Task: estimate the GGA-PBEsol result for the (0001) surface of CaNi4B (P6/mmm).
Answer: surface energy 1.83 J/m^2

Q: What does r²SCAN give for Sr10O(AsO4)6(10-12) surface (P-6) (remark: perhaps lowered by a distortion)?
A: The surface energy is 0.78 J/m^2.

Q: What does r²SCAN give for the (101) facet of nickel oxide (Ni7O8) (Cmmm)?
A: The surface energy is 1.11 J/m^2.

Task: estimate the r²SCAN result for AgGaGe2O6(11-1) surface (C2/c).
Answer: surface energy 0.88 J/m^2

Task: estimate the r2SCAN+rVV10 result for Pb2MgTeO6(10-14) surface (R-3) (remark: perhaps lowered by a distortion).
Answer: surface energy 1.04 J/m^2

Q: What does r²SCAN give for cubic antiperovskite La3AlN(210) surface?
A: The surface energy is 1.04 J/m^2.

Task: estimate the r²SCAN result for the (110) facet of V-Ni-Rh compound VNiRh (Imm2).
Answer: surface energy 2.31 J/m^2

Task: estimate the r2SCAN+rVV10 result for cesium tetrathioantimonate(210) surface (Pnma).
Answer: surface energy 0.29 J/m^2

Q: What does r2SCAN+rVV10 give for the (012) facet of Ca2O(O2) (P2/c) (remark: perhaps lowered by a distortion)?
A: The surface energy is 0.69 J/m^2.

Q: What does r²SCAN give for Cs16Ag8Bi7AuCl48(101) surface (I4/mmm)?
A: The surface energy is 0.20 J/m^2.

Task: estimate the r²SCAN result for the (100) surface of Zr2Co2Ga3Al7 (Pmm2) (no spin).
Answer: surface energy 1.62 J/m^2

Q: What does r²SCAN give for Li3Y7Ge2S8(1-20) surface (P1)?
A: The surface energy is 0.60 J/m^2.